PBEsol run on Zr2CN (R-3m), lattice parameters set to Ti2CN values finished: average nearest-neighbor distance = 2.124 Å, mean bond length between the Zr site and its 6 nearest neighbours = 2.125 Å
r2SCAN run on Zn3FeBr8, sheet finished: average nearest-neighbor distance = 2.621 Å, thickness excluding van der Waals radii = 2.949 Å, lattice constant a = 7.519 Å, mean bond length between the Fe site and its 6 nearest neighbours = 2.620 Å
PBEsol run on magnesium chromate(VI) (Cmcm), uniaxial strain ∥ [001]: +2%, transverse dimensions constant finished: average nearest-neighbor distance = 1.713 Å, shortest Mg–X distance (X in the first shell) = 2.063 Å, d_max from Mg to its first coordination shell = 2.122 Å
PBE run on TiSSe, 2D form finished: average nearest-neighbor distance = 2.469 Å, thickness excluding van der Waals radii = 2.964 Å, lattice constant a = 3.476 Å, mean bond length between the Ti site and its 6 nearest neighbours = 2.498 Å
PBEsol run on vanadium(IV) sulfide, 2D form, uniaxial Δa/a0 = -1.5%, with a the shortest lattice vector finished: average nearest-neighbor distance = 2.331 Å, thickness excluding van der Waals radii = 2.984 Å, shortest V–X distance (X in the first shell) = 2.331 Å, d_max from V to its first coordination shell = 2.342 Å, lateral strain ε_lat (in-plane) = 0.389 %
r2SCAN run on boron monoarsenide, 2D form finished: average nearest-neighbor distance = 1.945 Å, thickness excluding van der Waals radii = 0.000 Å, lattice constant a = 3.369 Å, mean bond length between the As site and its 3 nearest neighbours = 1.945 Å
r2SCAN run on MoW6Ta (R-3m), [0001], [1-100] shear strain component = +2.25% finished: average nearest-neighbor distance = 2.731 Å, shortest W–X distance (X in the first shell) = 2.727 Å, d_max from W to its first coordination shell = 2.788 Å
PBEsol run on Ge3Si (P3m1), +4.5% shear strain between [0001] and [11-20] finished: average nearest-neighbor distance = 2.416 Å, shortest Si–X distance (X in the first shell) = 2.408 Å, d_max from Si to its first coordination shell = 2.430 Å
r2SCAN run on Cu2WS4, sheet, +1% biaxial strain in its plane finished: average nearest-neighbor distance = 2.258 Å, thickness excluding van der Waals radii = 2.555 Å, shortest W–X distance (X in the first shell) = 2.233 Å, d_max from W to its first coordination shell = 2.233 Å
PBE run on TaTiGe2Si2 (F222), on the lattice of ZrTiGe2Si2 finished: average nearest-neighbor distance = 2.651 Å, mean bond length between the Ta site and its 10 nearest neighbours = 2.825 Å
PBE run on gallium monosulfide, 2D form, in-plane uniaxial ε = +6%, ⊥ shortest lattice translation finished: average nearest-neighbor distance = 2.381 Å, thickness excluding van der Waals radii = 4.583 Å, shortest S–X distance (X in the first shell) = 2.381 Å, d_max from S to its first coordination shell = 2.432 Å, lateral strain ε_lat (in-plane) = -1.124 %
PBE run on scandium orthoniobate (Cmmm), (010) plane strained biaxially by +2.4%, remaining dimensions unchanged finished: average nearest-neighbor distance = 2.038 Å, shortest Nb–X distance (X in the first shell) = 1.995 Å, d_max from Nb to its first coordination shell = 2.048 Å
PBE run on MoVNbSc (Pm), uniaxial strain ∥ [100]: +2.25%, transverse dimensions constant finished: average nearest-neighbor distance = 2.714 Å, shortest Sc–X distance (X in the first shell) = 2.804 Å, d_max from Sc to its first coordination shell = 3.550 Å
PBEsol run on Co2BaAs2 (I4/mmm), (001) plane strained biaxially by +4.5%, remaining dimensions unchanged finished: average nearest-neighbor distance = 2.552 Å, shortest Co–X distance (X in the first shell) = 2.325 Å, d_max from Co to its first coordination shell = 2.325 Å
PBE run on Cr2Fe2C (P4/mmm), +2% uniaxial strain along [001], other dimensions held (remark: doubtful) finished: average nearest-neighbor distance = 2.016 Å, shortest Cr–X distance (X in the first shell) = 1.956 Å, d_max from Cr to its first coordination shell = 2.686 Å
PBE run on HfZrSeS3O2, sheet, -1% biaxial strain in its plane finished: average nearest-neighbor distance = 2.118 Å, thickness excluding van der Waals radii = 6.319 Å, shortest Se–X distance (X in the first shell) = 1.917 Å, d_max from Se to its first coordination shell = 1.917 Å